Computed values

| Compound | Case | Functional | Remark | Distance from the film's outermost cations to the electrode's first plane [Å] | Buckling of the electrode's first plane [Å] | Bader charge of the nearer half of the electrode [e/nm²] | Mean Bader charge of the film's outermost O [e] | Greatest height of the film's O beyond its outermost cations [Å] |
|---|---|---|---|---|---|---|---|---|
| short-circuited W(110)/Hf₀.₅Zr₀.₅O₂(001)/W(110) capacitor with a polar Pca2_1 film | 8 cation planes thick, ordered alloy, at +2% biaxial strain, bcc W strained to fit the film, abrupt single-domain model, polarization counted from cubic fluorite, at the interface that the polarization points toward | r2SCAN+rVV10 | not checked against measurements | 2.54 | 0.34 | -0.03 | -1.26 | 0.89 |